Calculated properties

Ir4Cu2Ga9 (space group R3), (10-10) surface | r2SCAN | surface energy σ: 1.30 J/m²